Simulation summary

| formula | space group | theory | remark | net magnetic moment μ [Bohr magnetons per atom] |
|---|---|---|---|---|
| In3 O5 | #2 | r2SCAN | - | 0.00 |
| Ag1 Nb1 S4 Si1 | #91 | r²SCAN+rVV10 | the magnetic order is undecided | 0.00 |
| Cr1 O7 Ru1 Sb1 | #63 | r²SCAN+U+rVV10 | - | 0.00 |
| Bi1 Mn1 Ni2 | #123 | r²SCAN+rVV10 | - | 0.00 |
| Ba1 Gd1 Si1 Te2 Y1 | #156 | r2SCAN | the magnetic order is undecided | 0.00 |
| F4 Ga1 H1 | #14 | r²SCAN+rVV10 | - | 0.00 |
| Ba2 La1 O6 Ta1 | #12 | r2SCAN | - | 0.00 |
| ordered Sn0.5Ge0.5O2 | #14 | r²SCAN+rVV10 | - | 0.00 |
| MnZrSe3 | P-31m | r²SCAN+rVV10 | - | 0.00 |
| bismuth oxyfluoride | #84 | r2SCAN | - | 0.00 |
| Ba1 Ga4 O7 | #163 | r2SCAN | - | 0.00 |
| Cd1 Ce1 H7 Sc1 | #129 | r²SCAN+rVV10 | the magnetic order is undecided | 0.11 |
| Ba1 Mg1 O5 W1 | #14 | r2SCAN | - | 0.00 |
| sodium hexafluoroniobate | #225 | r2SCAN | - | 0.00 |
| Ga1 K2 O4 Tl1 | #82 | r2SCAN | - | 0.00 |
| Lu2 Mn2 Na1 S10 Sc2 Tl3 | #156 | r2SCAN | - | 0.00 |
| B24 Li1 Mn2 Si4 | #1 | r2SCAN | - | 0.00 |
| Al1 O4 V2 | #141 | r²SCAN+U | - | 0.00 |
| ZnAl2Se4 | I41/a | r2SCAN | - | 0.00 |
| O4 Ru1 Y1 | #14 | HSE06 | - | 0.00 |
| Hf1 Ru2 Te6 | #61 | r²SCAN+rVV10 | - | 0.00 |
| Ir2 O6 Ru1 | #136 | r2SCAN | - | 0.03 |
| Mo5 Ni1 P2 | #77 | r²SCAN+rVV10 | - | 0.00 |
| L21 Ru2FeSi | - | r2SCAN | - | 1.02 |
| Fr8 Te3 | #221 | r²SCAN+rVV10 | - | 0.00 |
| Cu2MnGeO4 | I-4 | r²SCAN+U | the magnetic order is undecided | 0.62 |
| Ca1 Ni1 O2 | #166 | r²SCAN+U | - | 0.00 |
| Mo1 O7 Sc1 V1 | #160 | r²SCAN+rVV10 | - | 0.00 |
| Fe9 Ge1 | #5 | r2SCAN | - | 2.44 |
| Rh3 Sn1 | #139 | r2SCAN | - | 0.00 |
| Se1 Ta1 | #139 | r²SCAN+rVV10 | - | 0.00 |
| Bi4 Ni3 Th3 | #160 | r2SCAN | - | 0.00 |